Computed values

r2SCAN+rVV10 gives LiMn2VO6 [#146] a ΔH_f of -2.33 eV atom⁻¹. r2SCAN gives Cs2LiInF6 [#164] a ΔH_f of -2.98 eV atom⁻¹. r2SCANh predicts that CuAl2PN4 [#82] has a ΔH_f of -0.97 eV atom⁻¹. r2SCAN gives LaRuSn [P4/nmm] a ΔH_f of -0.60 eV atom⁻¹. r2SCAN gives HfCoSiH [#129] a ΔH_f of -0.65 eV atom⁻¹. r2SCAN+rVV10 gives SrHgO2 [#166] a ΔH_f of -1.88 eV atom⁻¹. HSEsol gives LiSbBr6 [#148] a ΔH_f of -0.71 eV atom⁻¹. r2SCAN gives Re4Os3B3 [#186] a ΔH_f of -0.10 eV atom⁻¹. HSE06 predicts that Ag3HgF3 [#160] has a ΔH_f of -1.01 eV atom⁻¹. r2SCAN predicts that Ca8Se7 [#225] has a ΔH_f of -2.13 eV atom⁻¹. r2SCAN predicts that Ta3Nb2IrB2 [#38] has a ΔH_f of -0.57 eV atom⁻¹. PBE predicts that Ca3GdMg4 [#229] has a ΔH_f of -0.09 eV atom⁻¹.